First-principles data

| crystal | case | method | remark | result |
|---|---|---|---|---|
| bare Cu(111) surface | reaction HfCp(NMe2)3 → C11H22HfN3* + H* (by C-H scission; HfCp(NMe2)3 = (cyclopentadienyl)tris(dimethylamido)hafnium) at a full inhibitor layer of pyrrole (bound by pyrrole → C4H4N* + ½ H2; 4.0 per nm²), cell footprint 1.48 nm², gas pressure set to 10 Pa | transition-state theory on r²SCAN+rVV10 | not checked against measurements; a product has no bond to the surface, and might desorb; an unconfirmed saddle; assumes that the H is carried off; the inhibitors move aside, over an unknown barrier; with estimated vibrations | log10 of the net rate per site in s⁻¹, ignoring competing reactions (150 °C) -2.9; log10 of the net rate per site in s⁻¹, ignoring competing reactions (250 °C) -2.8; log10 of the net rate per site in s⁻¹, ignoring competing reactions (350 °C) -2.8 |
| amorphous Si3N4 with 4.3 NH2 and 4.3 NH per nm² | reaction N-H* + HfCl4 → N-HfCl3* + HCl at a full inhibitor layer of pivalic acid (bound by tBuCOOH + NH2* → C5H9O2* + NH3; 3.4 per nm²), less one molecule per cell,, 1.16 nm² cell, gas at 10 Pa | transition-state theory on ωB97M-V//r²SCAN+rVV10 | not checked against measurements; from a constrained structure, not a true saddle; its edge-sharing tetrahedra may be unusually reactive; one patch of a glass that a learned potential made; the slab has a lower form; the true top may be higher; with estimated vibrations | log10 of the net rate per site in s⁻¹, ignoring competing reactions (150 °C) -10.9; log10 of the net rate per site in s⁻¹, ignoring competing reactions (250 °C) -6.3; log10 of the net rate per site in s⁻¹, ignoring competing reactions (350 °C) -4.1 |
| amorphous Al2O3 with 7.2 OH per nm² | reaction [C4H9O3P]H* + MoO2Cl2 → [C4H9O3P]MoOCl2(OH)* at a full inhibitor layer of butylphosphonic acid (bound by BuPO3H2 + OH* → PC4H10O3* + H2O; 5.4 per nm²), 1.11 nm² cell, gas at 10 Pa | transition-state theory on r²SCAN+rVV10 | not checked against measurements; an unconfirmed saddle; one patch of a glass that a learned potential made; the product can fall back, so it assumes a further step that takes 1 s; the reference layer relaxed to a lower form; the slab has a lower form; with estimated vibrations | log10 of the net rate per site in s⁻¹, ignoring competing reactions (250 °C) -13.4; log10 of the net rate per site in s⁻¹, ignoring competing reactions (400 °C) -13.4; log10 of the net rate per site in s⁻¹, ignoring competing reactions (550 °C) -13.4 |
| amorphous TiO2 with 4.1 OH per nm² | reaction MoOF4 → MoOF3* + F*, 1.46 nm² cell, gas at 10 Pa | transition-state theory on rev-vdW-DF2//r²SCAN+rVV10 | this method missed its lab check on sticking probabilities; a lower path may exist; one patch of a glass that a learned potential made; the product can fall back, so it assumes a further step that takes 1 s; with estimated vibrations | log10 of the net rate per site in s⁻¹, ignoring competing reactions (150 °C) -2.1; log10 of the net rate per site in s⁻¹, ignoring competing reactions (250 °C) -4.4; log10 of the net rate per site in s⁻¹, ignoring competing reactions (350 °C) -6.0; log10 of the net rate per site in s⁻¹, ignoring competing reactions (450 °C) -7.1 |
| clean TiN (100) facet | reaction SiH2I2 → SiH2I* + I*, cell footprint 1.16 nm², gas pressure set to 10 Pa | transition-state theory on rev-vdW-DF2//r²SCAN+rVV10 | this method missed its lab check on sticking probabilities; no saddle was found; the product can fall back, so it assumes a further step that takes 1 s | log10 of the net rate per site in s⁻¹, ignoring competing reactions (150 °C) -1.4; log10 of the net rate per site in s⁻¹, ignoring competing reactions (250 °C) -1.2; log10 of the net rate per site in s⁻¹, ignoring competing reactions (350 °C) -1.1; log10 of the net rate per site in s⁻¹, ignoring competing reactions (450 °C) -1.0 |
| amorphous Ta2O5 film surface with an areal OH density of 4.7/nm² | reaction O-H* + MoO2Cl2 → O-MoO2Cl* + HCl at a full inhibitor layer of butanethiol (bound by BuSH + OH* → C4H9S* + H2O; 3.1 per nm²), cell footprint 1.27 nm², gas pressure set to 10 Pa | transition-state theory on r²SCAN+rVV10 | not checked against measurements; one patch of a glass that a learned potential made; the slab has a lower form; with estimated vibrations | log10 of the net rate per site in s⁻¹, ignoring competing reactions (250 °C) -1.4; log10 of the net rate per site in s⁻¹, ignoring competing reactions (400 °C) -1.5; log10 of the net rate per site in s⁻¹, ignoring competing reactions (550 °C) -1.5 |
| 4H-SiC(0001), with one H on each top Si atom | reaction Si-H* + Ru(EtCp)2 → Si-Ru(EtCp)* + EtCpH (Ru(EtCp)2 = bis(ethylcyclopentadienyl)ruthenium), 0.98 nm² cell, gas at 10 Pa | transition-state theory on rev-vdW-DF2//r²SCAN+rVV10 | this method missed its lab check on sticking probabilities; a lower path may exist; crowded by its periodic images; on the hexagonally stacked one of this polytype's two terraces; the saddle covers only part of the step; the saddle may be that of another motion | log10 of the net rate per site in s⁻¹, ignoring competing reactions (150 °C) -33.1; log10 of the net rate per site in s⁻¹, ignoring competing reactions (250 °C) -26.8; log10 of the net rate per site in s⁻¹, ignoring competing reactions (350 °C) -22.6; log10 of the net rate per site in s⁻¹, ignoring competing reactions (450 °C) -19.5 |
| bare Ru(0001) surface | reaction Ru(tmm)(CO)3 → Ru(tmm)(CO)2* + CO* (Ru(tmm)(CO)3 = tricarbonyl(trimethylenemethane)ruthenium) at a full inhibitor layer of hexanethiol (bound by HexSH → C6H13S* + ½ H2; 5.7 per nm²), less one molecule per cell,, cell footprint 1.57 nm², gas pressure set to 10 Pa | transition-state theory on rev-vdW-DF2//r²SCAN+rVV10 | not checked against measurements; from a constrained structure, not a true saddle; the inhibitors move aside, over an unknown barrier; the top may be a constrained point on the way into the layer; with estimated vibrations | log10 of the net rate per site in s⁻¹, ignoring competing reactions (150 °C) -12.0; log10 of the net rate per site in s⁻¹, ignoring competing reactions (250 °C) -9.9; log10 of the net rate per site in s⁻¹, ignoring competing reactions (350 °C) -8.6 |
| amorphous SiO2 film surface with an areal OH density of 4.1/nm² | reaction O-H* + MoF6 → O-MoF5* + HF at a full inhibitor layer of bis(dimethylamino)dimethylsilane (bound by SiMe2(NMe2)2 + H* → SiC4H12N* + C2H7N; 2.1 per nm²), less one molecule per cell,, cell footprint 1.45 nm², gas pressure set to 10 Pa | transition-state theory on r²SCAN+rVV10 | not checked against measurements; its electronic state is in doubt; one patch of a glass that a learned potential made; the reference layer relaxed to a lower form; the slab has a lower form; with estimated vibrations | log10 of the net rate per site in s⁻¹, ignoring competing reactions (250 °C) -4.0; log10 of the net rate per site in s⁻¹, ignoring competing reactions (400 °C) -3.0; log10 of the net rate per site in s⁻¹, ignoring competing reactions (550 °C) -2.3 |
| Cu2O(100) with 5.6 bridging OH per nm² (a model of copper's native oxide) | reaction O-H* + MoCl5 → O-MoCl4* + HCl at a full inhibitor layer of butanethiol (bound by BuSH + OH* → C4H9S* + H2O; 5.6 per nm²), less one molecule per cell,, 1.43 nm² cell, gas at 10 Pa | transition-state theory on optB88-vdW//r²SCAN+rVV10 | not checked against measurements; with estimated vibrations | log10 of the net rate per site in s⁻¹, ignoring competing reactions (250 °C) 0.2; log10 of the net rate per site in s⁻¹, ignoring competing reactions (400 °C) -0.1; log10 of the net rate per site in s⁻¹, ignoring competing reactions (550 °C) -0.2 |
| AlN(0001) with 3/4 ML NH2 and 1/4 ML NH3 on the top-layer Al atoms | reaction N-H* + HfCpCl3 → N-Hf(C5H5)Cl2* + HCl (HfCpCl3 = trichloro(cyclopentadienyl)hafnium), cell footprint 1.00 nm², gas pressure set to 10 Pa | transition-state theory on ωB97M-V//r²SCAN+rVV10 | r2SCAN+rVV10 missed its lab check on sticking probabilities; the adsorbed by-product has given its proton to another atom; the polar slab has an unscreened field | log10 of the net rate per site in s⁻¹, ignoring competing reactions (150 °C) -8.0; log10 of the net rate per site in s⁻¹, ignoring competing reactions (250 °C) -7.0; log10 of the net rate per site in s⁻¹, ignoring competing reactions (350 °C) -6.4; log10 of the net rate per site in s⁻¹, ignoring competing reactions (450 °C) -5.9 |
| m-ZrO2(-111) hydroxylated with 4.5 bridging OH nm⁻² | reaction [C4H10O3P]H* + HfCl4 → [C4H10O3P]HfCl3* + HCl at a full inhibitor layer of butylphosphonic acid (bound by BuPO3H2 + OH* → PC4H10O3* + H2O; 4.5 per nm²), cell footprint 1.33 nm², gas pressure set to 10 Pa | transition-state theory on optB88-vdW//r²SCAN+rVV10 | not checked against measurements; a chelated product may be lower; an unconfirmed saddle; the reference layer relaxed to a lower form; with estimated vibrations | log10 of the net rate per site in s⁻¹, ignoring competing reactions (150 °C) -3.5; log10 of the net rate per site in s⁻¹, ignoring competing reactions (250 °C) -1.1; log10 of the net rate per site in s⁻¹, ignoring competing reactions (350 °C) -0.9 |
| amorphous HfO2 film surface with an areal OH density of 6.7/nm² | reaction O-H* + Hf(NEtMe)4 → O-Hf(NEtMe)3* + HNEtMe (Hf(NEtMe)4 = tetrakis(ethylmethylamido)hafnium) at a full inhibitor layer of bis(dimethylamino)dimethylsilane (bound by SiMe2(NMe2)2 + H* → SiC4H12N* + C2H7N; 1.7 per nm²), less one molecule per cell,, cell footprint 1.19 nm², gas pressure set to 10 Pa | transition-state theory on optB88-vdW//r²SCAN+rVV10 | not checked against measurements; crowded by its periodic images; one patch of a glass that a learned potential made; other bonds change too; with estimated vibrations | log10 of the net rate per site in s⁻¹, ignoring competing reactions (150 °C) 4.1; log10 of the net rate per site in s⁻¹, ignoring competing reactions (250 °C) 4.1; log10 of the net rate per site in s⁻¹, ignoring competing reactions (350 °C) 4.0 |
| bare Mo(110) surface | reaction [CHO2]* + MoCl5 → Cl* + [CHO2]MoCl4* at a full inhibitor layer of HCOOH (bound by HCOOH → CHO2* + ½ H2; 7.2 per nm²), cell footprint 1.54 nm², gas pressure set to 10 Pa | transition-state theory on optB88-vdW//r²SCAN+rVV10 | not checked against measurements; each molecule is taken to wait as the bound ion; from a constrained structure, not a true saddle; the adsorbed precursor is ionized, so this holds only at about one per cell; the constraint may raise the top; the product can fall back, so it assumes a further step that takes 1 s; with estimated vibrations | log10 of the net rate per site in s⁻¹, ignoring competing reactions (250 °C) -8.1; log10 of the net rate per site in s⁻¹, ignoring competing reactions (400 °C) -8.3; log10 of the net rate per site in s⁻¹, ignoring competing reactions (550 °C) -9.4 |
| bare W(110) surface | reaction Hf(NMe2)4 → C8H23HfN4* + H* (by C-H scission; Hf(NMe2)4 = tetrakis(dimethylamido)hafnium) at a full inhibitor layer of chlorotrimethylsilane (bound by SiMe3Cl → SiC3H9* + Cl*; 2.0 per nm²), less one molecule per cell,, cell footprint 1.48 nm², gas pressure set to 10 Pa | transition-state theory on rev-vdW-DF2//r²SCAN+rVV10 | not checked against measurements; an unconfirmed saddle; assumes that the H is carried off; the inhibitors move aside, over an unknown barrier; with estimated vibrations | log10 of the net rate per site in s⁻¹, ignoring competing reactions (150 °C) 4.1; log10 of the net rate per site in s⁻¹, ignoring competing reactions (250 °C) 4.1; log10 of the net rate per site in s⁻¹, ignoring competing reactions (350 °C) 4.0 |
| bare Co(0001) surface | reaction Ru(EtCp)2 → C14H17Ru* + H* (by C-H scission; Ru(EtCp)2 = bis(ethylcyclopentadienyl)ruthenium) at a full inhibitor layer of 3-hexyne (bound by hexyne → C6H9* + ½ H2; 3.4 per nm²), less one molecule per cell,, cell footprint 1.47 nm², gas pressure set to 10 Pa | transition-state theory on r²SCAN+rVV10 | not checked against measurements; assumes that the H is carried off; with estimated vibrations | log10 of the net rate per site in s⁻¹, ignoring competing reactions (150 °C) -3.0; log10 of the net rate per site in s⁻¹, ignoring competing reactions (250 °C) -2.7; log10 of the net rate per site in s⁻¹, ignoring competing reactions (350 °C) -2.4 |
| amorphous WO3 with 4.1 OH per nm² (a model of tungsten's native oxide) | reaction O-H* + HfCl4 → O-HfCl3* + HCl at a full inhibitor layer of acetic acid (bound by AcOH + OH* → C2H3O2* + H2O; 3.4 per nm²), 1.46 nm² cell, gas at 10 Pa | transition-state theory on optB88-vdW//r²SCAN+rVV10 | not checked against measurements; from a constrained structure, not a true saddle; one patch of a glass that a learned potential made; with estimated vibrations | log10 of the net rate per site in s⁻¹, ignoring competing reactions (150 °C) -5.4; log10 of the net rate per site in s⁻¹, ignoring competing reactions (250 °C) -2.8; log10 of the net rate per site in s⁻¹, ignoring competing reactions (350 °C) -2.4 |
| silicon (100)-(2×1) surface in which every dimer carries one OH group and one hydrogen atom (OH always on the same side of the row) | reaction O-[C3H9Si]* + MoO2Cl2 → O-MoOCl2(O[C3H9Si])* at a full inhibitor layer of (dimethylamino)trimethylsilane (bound by SiMe3(NMe2) + H* → SiC3H9* + C2H7N; 3.4 per nm²), cell footprint 1.18 nm², gas pressure set to 10 Pa | transition-state theory on HSE06-D3(BJ)//r²SCAN+rVV10 | not checked against measurements; the product can fall back, so it assumes a further step that takes 1 s; with estimated vibrations | log10 of the net rate per site in s⁻¹, ignoring competing reactions (250 °C) -22.5; log10 of the net rate per site in s⁻¹, ignoring competing reactions (400 °C) -18.0; log10 of the net rate per site in s⁻¹, ignoring competing reactions (550 °C) -17.0 |
| amorphous MoO3 with an OH density of 4.1 nm⁻², as a model of native Mo oxide | reaction [C4H9O3P]H* + MoO2Cl2 → [C4H9O3P]MoO2Cl* + HCl at a full inhibitor layer of butylphosphonic acid (bound by BuPO3H2 + OH* → PC4H10O3* + H2O; 3.4 per nm²), cell footprint 1.46 nm², gas pressure set to 10 Pa | transition-state theory on rev-vdW-DF2//r²SCAN+rVV10 | not checked against measurements; a chelated product may be lower; from a constrained structure, not a true saddle; one patch of a glass that a learned potential made; with estimated vibrations | log10 of the net rate per site in s⁻¹, ignoring competing reactions (250 °C) -1.1; log10 of the net rate per site in s⁻¹, ignoring competing reactions (400 °C) -1.1; log10 of the net rate per site in s⁻¹, ignoring competing reactions (550 °C) -1.1 |